Simulation summary

According to HSE06, S3Se2SiY6 (space group C2/m, monoclinic) has a calculated band gap of 0.00 eV.